r2SCAN meta-GGA gives kotulskite (PdTe) (P63/mmc) an energy of formation of -0.36 eV/atom. When it is measured, the formation enthalpy is -9 kcal/mol (298 K). DFT (PBEsol) gives RuGe (Pm-3m) an energy of formation of -0.30 eV/atom. HSE06 hybrid DFT gives barium scandium bismuth nitride (Ba2ScBiN6) (P4/mmm) (2 + 2 superlattice) an energy of formation of 0.79 eV/atom. PBEsol+D3(BJ) gives strontium indium tin hydride (SrInSnH) (P3m1) (remark: doubtful: it includes the strain energy of another functional's geometry) an energy of formation of -0.45 eV/atom. optB88-vdW gives the Ni-Pt-Zn compound NiPtZn6 (P4/mmm) (1 + 1 superlattice) an energy of formation of -0.37 eV/atom. r2SCAN meta-GGA predicts that the Ba-Rh-Pb compound BaRh3Pb2 (P6/mmm) (remark: doubtful: it includes the strain energy of another functional's geometry) has an energy of formation of -0.30 eV/atom. DFT (PBEsol) gives indium niobate (InNbO4) (P21212) an energy of formation of -2.22 eV/atom. SCAN predicts that scheelite-type zirconium orthosilicate (remark: doubtful: it includes the strain energy of another functional's geometry) has an energy of formation of -3.45 eV/atom. In the lab, ZrSiO4 (zircon, I41/amd) shows a formation enthalpy of -2023.8 kJ/mol (298 K). DFT (PBEsol) gives WFeCo4 (F-43m) an energy of formation of 0.04 eV/atom. DFT (PBEsol) gives Sc3SiS2 (Immm) an energy of formation of -1.62 eV/atom. DFT-LDA predicts that LiTlBr2Cl2 (P21/m) (2 + 2 superlattice) has an energy of formation of -1.25 eV/atom. DFT (PBEsol) gives ZrSnS2Te2 (Cc) an energy of formation of -0.72 eV/atom.